{"compound": "bare Ru(0001) versus methylated amorphous SiO2 (a model of SiOCH), with 2.8 Si-CH3 and 1.4 OH per nm²", "system": "initial uptake of (1-ethyl-1,4-cyclohexadiene)(ethylbenzene)ruthenium after the inhibitor trimethoxy(propyl)silane (100 Pa; a layer with a one-molecule gap in each cell wherever it stays), precursor gas at 10 Pa", "method": "transition-state theory on optB88-vdW//r2SCAN+rVV10 (no better than guessing on published processes)", "remark": "r2SCAN+rVV10 missed its lab check on sticking probabilities; first steps on ideal surfaces, not a film's selectivity; one patch of a glass that a learned potential made; the limits are for a further step that takes 1 s or no time; the slab may have a lower form; this approach missed its lab check on selectivity; uptake on Ru(0001) may be too high; uptake on SiOCH may be too low", "lower limit of log10 r_uptake(Ru(0001)) − log10 r_uptake(SiOCH) at 150 °C": 8.7, "lower limit of log10 r_uptake(Ru(0001)) − log10 r_uptake(SiOCH) at 250 °C": 8.3, "lower limit of log10 r_uptake(Ru(0001)) − log10 r_uptake(SiOCH) at 350 °C": 7.9, "maximum log10 ratio of uptake rates, Ru(0001) over SiOCH, at 150 °C (upper bound)": 10.7, "maximum log10 ratio of uptake rates, Ru(0001) over SiOCH, at 250 °C (upper bound)": 12.4, "maximum log10 ratio of uptake rates, Ru(0001) over SiOCH, at 350 °C (upper bound)": 12.8}